Calculated properties

- CaAu2 (Imma): DFT-r2SCAN (remark: not checked against measurements) area fraction of open FS sheets 94 %, closed electron pocket share of the Fermi surface area 5 %